## one substitutional Nb in the first layer of Ni(100) in its ferromagnetic state
RPBE on rescaled rev-vdW-DF2 geometries results
remark: the same calculation in rev-vdW-DF2 missed its lab check on pure metals
substitution energy (Nb taken from solid Nb, Ni returned to ferromagnetic solid Ni): -0.50 eV
segregation energy (from the like site 5.2 Å deep, negative if this site is favored): 0.20 eV

## V_O defect in amorphous In-Mg oxide, In/Mg = 5/1, EF = E_CBM, μ = ½E(O₂)
HISS results
remark: a learned potential made the glass; not checked against measurements
standard deviation over sites of the formation energy (charge +2): 0.84 eV

## SiO₂ on (11̄00)-oriented SiC (4H polytype), Si atom (bonded to 3 C at 1.99 to 2.00 Å; 0.0 Å from the defect's centre; at the interface) at a Si dangling bond (backed by three C) (charge -1; at the interface) in a stack
PBEsol ΔSCF on HSE06 geometries results
remark: atoms' shifts narrowly missed their lab check; one small model of the interface; the frozen core made Si's shifts 12% too large in test molecules
core-level Si 2p binding-energy shift (relative to the same atom without the defect): -1.88 eV
initial-state part of the Si 2p shift (relative to the same atom without the defect): -1.52 eV
final-state (screening) part of the Si 2p shift (relative to the same atom without the defect): -0.36 eV

## wurtzite gallium(III) nitride in P6₃mc, Sc incorporated on the Ga sublattice neighboring interstitial N, charge +2, spin 1/2, about Cs symmetry, nucleus: N with 3 Ga at 1.92 to 1.96 Å and 1 Sc at 2.03 Å, 2.8 Å from the atom with the most spin, mean of 2 alike
r2SCAN on HSE06 geometries results
remark: in a test radical the isotropic part was over 25% off the all-electron value
isotropic ¹⁴N hyperfine coupling a: 3.18 MHz
axial ¹⁴N hyperfine coupling b (A∥ = a + 2b): 1.12 MHz

## amorphous indium gallium oxide with an atomic In:Ga ratio of 1:1, O atom (bonded to 1 In and 2 Ga; 3.15 Å from the defect) at an O vacancy holding one H (charge -1; as H on metal; the missing O was bonded to 1 In and 2 Ga; nearest metals Ga at 1.6 Å, Ga at 1.6 Å, In at 2.3 Å, In at 3.4 Å and Ga at 3.6 Å)
r2SCAN results
remark: not checked against measurements; a learned potential made the glass; metals trap two of the electrons, and in HSE06 such forms are almost never as stable as charge +1; without the cell's charged background, about 0.2 eV higher per unit of positive charge; with the core hole its sign may differ
initial-state O 1s binding-energy shift (relative to its element's mean in the defect-free film): -0.13 eV
initial-state O 1s binding-energy shift (relative to the same atom without the defect): -0.27 eV

## N₂O* → NO* + N* on Ru(0001) precovered with 2.9 CH₂CHCH₂/nm², slab cell with a surface area of 1.02 nm²
harmonic transition-state theory on RPBE//rev-vdW-DF2 results
log10 of the forward rate constant in s⁻¹ (200 °C): 12.1
log10 of the forward rate constant in s⁻¹ (300 °C): 12.2
log10 of the forward rate constant in s⁻¹ (400 °C): 12.3
log10 of the backward rate constant in s⁻¹ (300 °C, per site at unit coverages): -5.0
log10 of the reaction probability per collision from the gas (300 °C, if the layer doesn't block it): -2.3

## decomposition of surface-bound MoCl₅ to surface-bound MoCl₄ and Cl on Mo(321) with 16.2 coadsorbed B atoms per nm², slab cell with a surface area of 1.11 nm²
rev-vdW-DF2 results
remark: this method missed its lab check on clean surfaces' barriers; the search may have missed a lower arrangement of the layer
energy of the transition state relative to the gas-phase reactant: -4.04 eV

## h-BN in P63/mmc, O on N's site next to Si on B's site, at the measured lattice, charge -1, spin 1/2, about C1 symmetry, nucleus: N with 3 B at 1.42 to 1.52 Å, 3.12 Å from the atom with the most spin
HSE06 results
remark: this charge is never the stable one
isotropic ¹⁴N hyperfine coupling a: 9.66 MHz
axial ¹⁴N hyperfine coupling b (A∥ = a + 2b): 1.28 MHz
quadrupole coupling eQVzz/h of ¹⁴N: -0.63 MHz
field-gradient asymmetry η: 0.60
net spin on the atom (in its Voronoi cell): 0.028 electrons
net s spin on the atom (in its PAW sphere): 0.003 electrons

## bixbyite In2O3 in Ia-3, vacancy of In next to a vacancy of O, on the In site with 6 O neighbours at a mean 2.19 Å, net spin 1 μB at charge +2 and 0 μB at charge +1
HISS results
remark: one charge is never the lowest (negative U); the host also self-traps holes; such values missed their lab check
vertical emission energy if radiative (hole capture at charge +1): 0.50 eV

## otherwise H-terminated Si(001)-2×1, band of the umbrella of SiH3 bonded to Ge (one mode per cell) at the reacting site after the step SiH3CH3(g) → SiH3* + CH3* (at the two atoms of one dimer (bare Si and bare Ge)), 2.4 nm² per periodic cell
PBEsol results
remark: not checked against measurements; the product may have lower forms
infrared intensity (per cell, field normal to the surface): 110 km/mol

## beta-gallium(III) oxide, Fe incorporated on the Ga sublattice neighboring Hf incorporated on the Ga sublattice, charge +1, spin 5/2, on the Ga site with 6 O at a mean 2.00 Å and the Ga site with 6 O at a mean 2.00 Å, about C1 symmetry, nucleus: O with 2 Ga at 1.84 Å and 1 Fe at 1.96 Å, 1.96 Å from the atom with the most spin
DD-PBE0 on HSE06 geometries results
isotropic ¹⁷O hyperfine coupling a: -15.6 MHz
axial ¹⁷O hyperfine coupling b (A∥ = a + 2b): -1.85 MHz
quadrupole coupling eQVzz/h of ¹⁷O: 5.99 MHz
net spin on the atom (in its Voronoi cell): 0.110 electrons

## amorphous indium gallium oxide with an atomic In:Ga ratio of 1:2, Ga atom (bonded to 4 O; 3.67 Å from the defect) at interstitial H (charge -1; as H on metal; nearest metals Ga at 1.5 Å, Ga at 2.8 Å, Ga at 3.0 Å, Ga at 3.3 Å and In at 3.4 Å)
LAK on r2SCAN geometries results
remark: such values missed their lab check; a learned potential made the glass; usually not the lowest form at this charge
quadrupole coupling C_Q of ⁷¹Ga: 7.9 MHz

## amorphous oxide with a metal composition of In:Ga:Zn = 3:2:1, O atom (bonded to 3 In; 3.03 Å from the defect) at an O vacancy (charge 0; the missing O was bonded to 2 In, 1 Ga and 1 Zn; nearest metals In at 1.7 Å, Ga at 1.8 Å, Zn at 2.2 Å, In at 2.4 Å and In at 3.4 Å)
r2SCAN results
remark: such values missed their lab check; a learned potential made the glass
quadrupole coupling C_Q of ¹⁷O: 4.99 MHz
field-gradient asymmetry η: 0.22

## cubic Y2O3 in Ia-3, Cl on O's site, charge -1, spin 1, about C1 symmetry, nucleus: Y with 6 O at 2.23 to 2.38 Å, 3.47 Å from the atom with the most spin
HSE06 results
remark: hardly checked against measurements for such a metal; the orbital term is left out, and may be large; the isotropic part lacks core polarization
isotropic ⁸⁹Y hyperfine coupling a: -8.58 MHz
axial ⁸⁹Y hyperfine coupling b (A∥ = a + 2b): -1.25 MHz

## reaction CuCl* → Cu* + Cl* on Al/Cu-terminated η2-CuAl(001) (axes b < c < a)
r2SCAN+rVV10//rev-vdW-DF2 results
remark: this method puts whole depositions too far uphill
reaction energy (each species adsorbed separately): 0.41 eV

## nickel monosilicide in Pnma, substrate-free layer, 3 nm thick, parallel to the (010) plane, thickness: 18 atomic layers, top-side adsorbate: ordered H at 3.5 atoms/nm², temperature: 300 K, transport direction: [100]
RPBE on rescaled r2SCAN geometries results
remark: not checked against measurements
ballistic conductance per width (Fermi level shifted by -0.2 eV): 18.0 G₀/nm
ballistic conductance per width (Fermi level shifted by -0.1 eV): 18.3 G₀/nm
ballistic conductance per width (Fermi level shifted by +0.1 eV): 20.7 G₀/nm
ballistic conductance per width (Fermi level shifted by +0.2 eV): 21.9 G₀/nm

## a 6-atom Mn cluster on bare wurtzite ZnO(10-10), lowest form found, unreacted with the surface
PBEsol results
remark: the same calculation in r2SCAN+rVV10 missed its lab check; the intact adatom is only metastable; a larger cell may hold a lower, longer shape
binding energy per atom against isolated adatoms (positive if bound): 0.28 eV
energy to detach one atom as an isolated adatom: 0.20 eV

## amorphous In-Ga-Zn oxide (In:Ga:Zn = 2:1:2), Ga atom (bonded to 5 O; 3.79 Å from the defect) at an O vacancy with one H 2.3 Å away (charge -1; as H on metal; the missing O was bonded to 2 In and 1 Zn; the metals nearest to the vacant site are In at 1.6 Å, In at 1.8 Å, Zn at 2.3 Å, Zn at 2.8 Å and Zn at 3.3 Å)
LAK on r2SCAN geometries results
remark: such values missed their lab check; a learned potential made the glass; metals trap two of the electrons, and in HSE06 such forms are almost never as stable as charge +1
quadrupole coupling C_Q of ⁷¹Ga: -18.9 MHz

## indium gallium zinc oxide in R3m, Ir incorporated on the In sublattice, direction-averaged, ordered cell, neutral charge state, n_def = 1×10^20 cm^-3
HSE06 (partly with r2SCAN force constants) + T-matrix and Boltzmann transport results
remark: the same calculation in r2SCAN missed its lab check; the real, disordered material conducts heat much less well
lattice thermal conductivity at 300 K (free paths limited by boundaries to 20 nm): 5.67 W/(m K)
lattice thermal conductivity at 300 K (free paths limited by boundaries to 100 nm): 10.1 W/(m K)
lattice thermal conductivity at 300 K (free paths limited by boundaries to 1000 nm): 16.9 W/(m K)

## Ta4N5 in I4/m, interstitial H, most stable site, H next to 1 N
r2SCAN results
shortest H-N distance: 1.03 Å
distance of H from the nearest ideal N site: 1.26 Å

## reaction Ir(CH₂CHCH₂)(CO)₃* + O* → Ir(CH₂CHCH₂)(CO)₂* + CO₂* on the Ir(211) surface
harmonic transition-state theory on RPBE//rev-vdW-DF2 results
log10 of the forward rate constant in s⁻¹ (200 °C, per site at unit coverages): -0.3
log10 of the forward rate constant in s⁻¹ (300 °C, per site at unit coverages): 1.9
log10 of the forward rate constant in s⁻¹ (400 °C, per site at unit coverages): 3.4
log10 of the backward rate constant in s⁻¹ (300 °C, per site at unit coverages): -11.6

## amorphous In-Zn oxide (In:Zn = 5:1), O atom (neighbours Zn at 1.92 Å (which has 4 O), Zn at 2.07 Å (5 O), In at 2.08 Å (5 O)), defect-free, quenched sample 7, 1 eV broadening, energy scale calibrated to ZnO's measured peak
r2SCAN with half a core hole results
remark: not checked against measurements; a learned potential made the glass
peak cross-section of the O K-edge absorption (the only peak): 1.19 Mb

## anatase TiO2 with 1 La for Ti and 1 P for Ti in 8 formula units, lowest arrangement found, stress-free, space group P1, the ideal anatase cell's axes a ≤ b
LDA results
remark: the same calculation in r2SCAN+rVV10 missed its lab check; the anatase cell is probably only metastable; the anatase cell is partly reconstructed
soft-mode frequency along a: 74 cm-1

## clean Rh(111), ordered monolayer of the phosphonic acid C12H11O3P (R-PO(OH)2 → RPO3H* + ½ H2, R = biphenyl-4-yl)
optB88-vdW on rev-vdW-DF2 geometries results
remark: not checked against measurements; a small difference, which magnifies errors
reaction energy per added molecule (on going from 3.22 to 4.02 per nm², negative if favourable): -3.7 eV
reaction energy per added molecule (on going from 4.02 to 4.60 per nm², negative if favourable): -0.7 eV

## alpha-aluminum oxide in R3̄c, F incorporated on the O sublattice neighboring Mg incorporated on the Al sublattice, charge -1, spin 1/2, about C1 symmetry, nucleus: Al with 5 O at 1.83 to 2.04 Å, with the most spin
PBEsol on HSE06 geometries results
remark: this charge is never the stable one; the isotropic part lacks core polarization
isotropic ²⁷Al hyperfine coupling a: 715 MHz
axial ²⁷Al hyperfine coupling b (A∥ = a + 2b): 22.0 MHz

## elementary step Si₃H₈* → SiH₃SiH₂SiH₂* + H* on CoSi(100) (Co/Si termination, Cl precoverage 8.5 nm⁻²), slab cell with a surface area of 1.17 nm²
optB88-vdW//rev-vdW-DF2 results
remark: not checked against measurements; the surface itself rearranges; it may split as it lands; the layer rearranges into a higher form than its reference, and a lower one may exist
reaction energy (each species adsorbed separately): 0.91 eV

## ferroelectric LiTaO3 in R3c, Be on Li's site, in the growth that favours it most, with chemical potentials relative to the elements of -1.75 eV for Be and -1.76 eV for Li
r2SCAN with HSE06 band edges results
remark: not checked against measurements
formation energy with Fermi level at valence band top (charge +1): -3.17 eV
formation energy with Fermi level in mid gap: -0.45 eV

## the reaction Co(CO)3(NO)* → Co(CO)2(NO)* + CO* on Si-terminated CoSi2(111) precovered with 5.4 CH3 per nm², 1.12 nm² cell
harmonic transition-state theory on optB88-vdW//rev-vdW-DF2 results
remark: the same calculation in rev-vdW-DF2 missed its lab check on clean surfaces' barriers; the surface itself rearranges; may be too fast, as any rise to the separated fragments isn't counted
log10 of the forward rate constant in s⁻¹ (200 °C): 5.6
log10 of the forward rate constant in s⁻¹ (300 °C): 6.7
log10 of the forward rate constant in s⁻¹ (400 °C): 7.5

## clean GaSb(110), reaction H2O(g) → OH* + H* (dissociative adsorption; OH goes to the Ga atom and H to the Sb atom) at two bonded surface atoms (bare Ga and bare Sb), 1.58 nm² cell
RPBE//r2SCAN+rVV10 results
remark: not checked against measurements
adsorption energy before reaction (negative if bound): -0.34 eV
reaction energy (from the separated reactants to the product): 0.44 eV

## monoclinic hafnia in P2₁/c, F incorporated on the O sublattice neighboring In incorporated on the Hf sublattice, O site (3 × Hf, 2.04–2.14 Å), q = -2
r2SCAN results
Bader charge of O (one atom 3.2 Å from the defect's centre): -1.27 e
Bader charge of Hf (one atom 3.3 Å from the defect's centre): 2.66 e
Bader charge of O (one atom 3.6 Å from the defect's centre): -1.34 e
Bader charge of O (one atom 3.7 Å from the defect's centre): -1.29 e
Bader charge of O (one atom 4.0 Å from the defect's centre): -1.32 e
Bader charge of O (mean over 2 atoms 4.1 Å from the defect's centre): -1.34 e

## amorphous oxide with a metal composition of In:Ga:Zn = 2:3:1, O atom (bonded to 3 Ga at 1.85 to 2.02 Å), melt-quench model no. 8, without defects
r2SCAN with semicore states results
remark: such values missed their lab check; a learned potential made the glass
quadrupole coupling C_Q of ¹⁷O: 3.41 MHz

## reaction 1/2 [ScI3]2(g) + 5/2 SiH3CH3(g) → ScSi(s) + 3/2 SiI2(g) + 5/2 H2(g) + 5/2 CH4(g)
RPBE//rev-vdW-DF2 results
remark: this method missed its lab check, putting depositions too far uphill
electronic reaction energy: 2.35 eV
reaction free energy with each gas at 1 bar (200 °C): 0.37 eV
reaction free energy with each gas at 1 bar (300 °C): -0.03 eV
reaction free energy with each gas at 1 bar (400 °C): -0.43 eV